First-principles data

DFT-r2SCAN predicts that orthorhombic AmSb3O9 (Cmcm, orthorhombic) has a volume per atom of 13.0 Å³ per atom.